When substitutional Mn on the Hf site in ordered Hf₀.₅Zr₀.₅O₂ (Pc) (polar orthorhombic phase, Hf and Zr in alternate (001) planes, charge 0, spin 3/2, about C1 symmetry, nucleus: Hf with 7 O at 2.02 to 2.37 Å, 3.43 Å from the atom with the most spin) is calculated with PBEsol on HSE06 geometries, the net spin on the atom (in its Voronoi cell) is 0.002 electrons.

We ran r2SCAN+rVV10 on the band of the antisymmetric C-H stretch of CH3 bonded to Al (10 modes per cell) at the reacting site after the step O-SiMe3* + Al2Me6 → O-Al2Me5* + SiMe4 (earlier: SiMe3(NMe2) binds at O-H and loses NMe2 as HNMe2) on hydroxylated alpha-Al₂O₃ (0001) carrying 15.3 × 10¹⁴ bridging OH/cm² (1.4 nm² per periodic cell) (remark: such values missed their lab check in r2SCAN+rVV10; the product may have lower forms) and found that its harmonic wavenumber (intensity-weighted mean) is 3059 cm-1, its anharmonic wavenumber (Morse estimate) is 2929 cm-1 and its harmonic wavenumber with D in place of H is 2260 cm-1.

We ran r2SCAN+rVV10//rev-vdW-DF2 on the reaction TiCpCl3* → TiCpCl2* + Cl* on Si-terminated C54-TiSi2(111) precovered with 17.6 Ti per nm² (slab cell with a surface area of 1.36 nm²) (remark: the same calculation in rev-vdW-DF2 missed its lab check on clean surfaces' barriers; it binds differently on the clean surface) and found that its energy of the transition state less that on the clean surface, both relative to the gas is -4.40 eV.

We ran PBE0-D3(BJ)//ωB97X-D3(BJ) on the gas-phase adduct of MoCl₄ with H₂O₂ preceding protonolysis to Mo(OOH)Cl₃ and HCl (total spin 1) (remark: not checked against measurements) and found that its enthalpy at 298 K relative to the separated reactants is -55.8 kJ/mol.